Task: estimate the transition-state theory on PBE0-D3(BJ) result for the gas-phase reaction GaMe3 + HF → GaMe2F + CH4 (remark: not checked against measurements; the barrier from the reactants' complex may be much higher).
Answer: log10 of the rate per molecule in s⁻¹ under 100 Pa of the co-reactant (200 °C) 2.0, log10 of the rate per molecule in s⁻¹ under 100 Pa of the co-reactant (300 °C) 2.2 and log10 of the rate per molecule in s⁻¹ under 100 Pa of the co-reactant (400 °C) 2.3